Formula, Space group, Method, Crystal density [g/cm³], Energy relative to competing phases [meV atom⁻¹], Cohesive energy [eV atom⁻¹]
MgAlCrS4, Imma, r²SCAN+rVV10, 2.94, 4, 4.42